Computed values

cubic ZrCu3LiTe4 (P-43m), +2.4% shear deformation between [001] and [110] by r²SCAN-L => computed band-gap energy 1.52 eV
monoclinic GaAl2In3N5P (Cm) by PET-OMat-S (machine-learned potential) => enthalpy of formation -0.29 eV/atom
orthorhombic ZnIr2Sc2 (Immm) by PET-OMat-S (machine-learned potential) => volume 17.8 Å³ per atom
monoclinic GdI3O9 (P2_1/c) by r2SCAN meta-GGA => Debye temperature Θ_D from the average sound velocity 269.9 K
C4H2N2Se4 (P21/c), at 4.5 GPa by r²SCAN+rVV10 => mean density of states in a window of roughly ±0.4 eV centred on E_F 0.248 states/eV per atom
Al2MgO4 spinel (Fd-3m), (110) in-plane biaxial strain of -1.5%, no out-of-plane cell relaxation by HSE06 hybrid DFT => computed direct band gap 7.468 eV, hole effective mass m_h* harmonically averaged over directions 1.980 mₑ, energy difference ΔE with respect to the unstrained lattice 7.100 meV/atom, mean in-plane stress (negative in compression) -7.859 GPa
Zn5CuSiO8 (Immm) by HSE06 hybrid DFT => net magnetic moment μ 0.07 μ_B/atom
orthorhombic AlGaIn2N4 (Imm2), (001) plane strained biaxially by -1% by PBEsol+D3 => hole effective mass m_h* harmonically averaged over directions 0.687 mₑ